Calculated properties

- scandium trialuminide (Pm-3m, #221), random substitution of scandium by tantalum, defect-to-lattice-site ratio 2.9:100, corresponding to 12% of the scandium positions: r2SCAN on PBEsol geometries DOS at EF 0.30 states/(eV atom)
- niobium disilicide (P6222, #180), isolated [10-10] wire in vacuum, 0.82 nm in diameter,, modeled as a periodic Nb10Si20 cell of 30 atoms: DFT-r2SCAN (remark: magnetic here, unlike the bulk, perhaps spuriously; its moments gain little, and may vanish with more k-points) DOS at EF 0.483 states/(eV atom)
- silver (Fm-3m, #225), substrate-free layer, 0.71 nm thick, parallel to the (111) plane, 3-atomic-layer slab, ordered H adsorption on the top side at a coverage of 6.9 × 10¹⁴ atoms/cm²: DFT-r2SCAN (remark: the adsorbed layer is unstable against desorbing as molecules) density of states at the Fermi energy per conductor atom 0.228 states/(eV atom)
- amorphous Ir35Ta65, melt-quenched: r2SCAN on PBEsol geometries (remark: not fully relaxed; a learned potential made the glass) DOS at EF 0.70 states/(eV atom)
- hafnium nitride (Fm-3m, #225), random substitution of hafnium by copper, defect-to-lattice-site ratio 2.9:100, corresponding to 6% of the hafnium positions: r2SCAN on PBEsol geometries DOS at EF 0.27 states/(eV atom)
- titanium monosilicide (Pnma, #62), isolated [001] wire in vacuum, 0.82 nm in diameter,, modeled as a periodic Ti9Si9 cell of 18 atoms: RPBE on rescaled r2SCAN geometries DOS at EF 0.563 states/(eV atom)
- Al3Pt2 (P-3m1, #164), isolated [0001] wire in vacuum, 1.25 nm in diameter,, modeled as a periodic Al24Pt16 cell of 40 atoms: PBEsol + non-self-consistent spin-orbit coupling on rescaled r2SCAN geometries DOS at EF 0.514 states/(eV atom)
- ditungsten nitride (I41/amd, #141), substrate-free layer, 0.38 nm thick, parallel to the (101) plane, slab of 6 atomic layers with two tungsten-terminated surfaces, each cleaved 0.94 Å above the subsurface N/W layer: PBEsol on rescaled r2SCAN geometries DOS at EF 0.913 states/(eV atom)
- palladium monosilicide (Pnma, #62), isolated [010] wire in vacuum, 0.47 nm in diameter,, modeled as a periodic Pd2Si2 cell of 4 atoms: PBEsol + non-self-consistent spin-orbit coupling on rescaled r2SCAN geometries broadened density of states at the Fermi level (EF in the band gap) 0.0801 states/(eV atom)
- NiSi (Pnma), randomly placed W atoms on Ni sites, 3.1 per 100 lattice sites, or 6% of the Ni sites: r2SCAN on PBEsol geometries DOS at EF 0.28 states/(eV atom)
- OsSi (Pm-3m), free-standing 0.42 nm thick (110) film, 2 atomic layers: PBEsol + non-self-consistent spin-orbit coupling on rescaled r2SCAN geometries DOS at EF 0.865 states/(eV atom)
- copper (Fm-3m, #225), random substitution of copper by platinum, 2.9 defects per 100 lattice sites: r2SCAN on PBEsol geometries DOS at EF 0.28 states/(eV atom)
- purple plague (Fm-3m, #225), substrate-free layer, 0.69 nm thick, parallel to the (111) plane, slab of 6 atomic layers cleaved to leave Al 0.87 Å above the underlying Au plane on each face: PBEsol + non-self-consistent spin-orbit coupling on rescaled r2SCAN geometries DOS at EF 0.671 states/(eV atom)
- titanium aluminide (P4/mmm, #123), random distribution of interstitial oxygen, 5.9 defects per 100 lattice sites: r2SCAN on PBEsol geometries DOS at EF 0.69 states/(eV atom)
- amorphous solid Ir65Ta35, quenched from the melt: r2SCAN on PBEsol geometries (remark: a learned potential made the glass) DOS at EF 0.57 states/(eV atom)
- amorphous solid Ti30Al45N25, quenched from the melt: r2SCAN on PBEsol geometries (remark: its elements have begun to separate, so it may depend on the cell's size; a learned potential made the glass) DOS at EF 0.44 states/(eV atom)
- PtAl2 (Fm-3m), free-standing 1.46 nm diameter [110] nanowire, 41 atoms per repeat, as Al27Pt14: PBEsol + non-self-consistent spin-orbit coupling on rescaled r2SCAN geometries DOS at EF 0.317 states/(eV atom)
- cobalt (P63/mmc, #194), random distribution of interstitial boron, concentration of 6.2 per 100 lattice sites, magnetic moments initialized parallel: r2SCAN on PBEsol geometries (remark: many defects may have changed form on relaxing; not fully relaxed; this functional tends to overestimate metals' moments) DOS at EF 0.75 states/(eV atom)
- amorphous solid Ta45Ti30N25, quenched from the melt: r2SCAN on PBEsol geometries (remark: a learned potential made the glass) DOS at EF 0.62 states/(eV atom)
- nickel disilicide (Fm-3m, #225), random substitution of silicon by chlorine, defect-to-lattice-site ratio 12.1:100, corresponding to 18% of the silicon positions: DFT-PBEsol (remark: the lattice partly rebuilt itself on relaxing; a cell changed shape, which a film might not allow) DOS at EF 0.31 states/(eV atom)
- Al3Ir (P63/mmc, #194), substrate-free layer, 0.39 nm thick, parallel to the (0001) plane, 3 atomic planes thick, aluminum outermost on each side, initially 1.32 Å from the aluminum–iridium plane beneath: RPBE on rescaled r2SCAN geometries (remark: run without spin, though it may be magnetic) DOS at EF 1.88 states/(eV atom)
- AlSc (Pm-3m, #221), substrate-free layer, 3.1 nm thick, parallel to the (110) plane, 13-atomic-layer-thick film: DFT-r2SCAN DOS at EF 0.430 states/(eV atom)
- amorphous solid Ir30Ta45N25, quenched from the melt: r2SCAN on PBEsol geometries (remark: a learned potential made the glass) DOS at EF 0.45 states/(eV atom)
- amorphous solid Ta72Si18C10, quenched from the melt: r2SCAN on PBEsol geometries (remark: a learned potential made the glass) DOS at EF 0.55 states/(eV atom)